First-principles data

compound	symmetry	method	remark	ratio of bulk to shear moduli (K/G)	longitudinal elastic wave velocity (vl) [km/s]	transverse elastic wave velocity vt [km/s]	Debye-averaged speed of sound [km/s]	ΘD [K]	κL,min [W/m-K]
AgMg(SO4)2	P21/c	r2SCAN	-	1.75	5.52	3.14	3.49	448	1.2
Mg₂PtAu	P4/mmm, #123	r2SCAN	metallic, and in good metals electrons carry most of the heat	3.17	3.78	1.78	2.00	234	0.63
Li₂SrThF₈	I4̄, #82	r2SCAN	-	2.64	4.54	2.28	2.55	319	0.89
HfRh₆Sb	P4/mmm, #123	r2SCAN	metallic, and in good metals electrons carry most of the heat	2.10	5.48	2.96	3.30	398	1.0
Ba₈NSe₃S₃	R3̄m, #166	r2SCAN+rVV10	-	1.82	3.92	2.21	2.46	223	0.43
CaScPdPt	F4̄3m, #216	r2SCAN	metallic, and in good metals electrons carry most of the heat	3.21	4.11	1.93	2.17	242	0.62
NiIrTe₄	P2/m, #10	r2SCAN+rVV10	metallic, and in good metals electrons carry most of the heat	1.94	3.30	1.82	2.03	211	0.47
La₂RuPt₃Ge₄	P4̄m2, #115	r2SCAN	metallic, and in good metals electrons carry most of the heat	2.32	4.55	2.38	2.66	296	0.72
K3SiSe3	C2/m	r2SCAN+rVV10	-	1.65	3.68	2.13	2.36	226	0.46
Ca₆Ag₅Sn	Immm, #71	r2SCAN	metallic, and in good metals electrons carry most of the heat	2.03	3.74	2.04	2.28	230	0.50
Li₂In₂GeS₆	Cc, #9	r2SCAN	-	1.61	4.01	2.34	2.59	271	0.60
SrLaO₂I	Cmcm, #63	r2SCAN+rVV10	-	1.91	3.57	1.98	2.21	228	0.50
Sc₆ZnP₂S₃	C2/m, #12	r2SCAN	metallic, and in good metals electrons carry most of the heat	1.78	6.70	3.79	4.22	475	1.1
Rh₂(SO₄)₃	R3̄, #148	r2SCAN	-	1.73	5.83	3.33	3.70	475	1.3
Au₃ZrTe₄	P4̄3m, #215	r2SCAN+rVV10	metallic, and in good metals electrons carry most of the heat	1.99	2.54	1.39	1.55	150	0.31
Zr4Ir7Ge6	Im-3m	r2SCAN	metallic, and in good metals electrons carry most of the heat	2.01	5.23	2.86	3.19	376	0.96
TaFeCoZn	F4̄3m, #216	r2SCAN	metallic, and in good metals electrons carry most of the heat	1.78	5.06	2.87	3.19	403	1.1
Ni₃RuSi₂	Pmc2₁, #26	r2SCAN	metallic, and in good metals electrons carry most of the heat	2.75	6.56	3.25	3.65	482	1.4
Ca₂MgSb₂	Cmc2₁, #36	r2SCAN+rVV10	-	1.54	4.13	2.44	2.70	260	0.52
DyCu4Al8	I4/mmm	r2SCAN	metallic, and in good metals electrons carry most of the heat	1.56	6.26	3.68	4.08	493	1.3
TaNb₁₂Sn₃	Pmmm, #47	r2SCAN	metallic, and in good metals electrons carry most of the heat	2.66	5.32	2.66	2.98	336	0.84
BaPbGeO₄	P2₁2₁2₁, #19	r2SCAN	-	1.90	3.72	2.07	2.30	264	0.65
wurtzite-stannite Cu₂CdGeS₄	Pmn2₁, #31	r2SCAN	-	2.58	5.00	2.53	2.84	312	0.77
Sr₂NiPt₂	Immm, #71	r2SCAN	metallic, and in good metals electrons carry most of the heat	2.32	3.72	1.95	2.18	231	0.54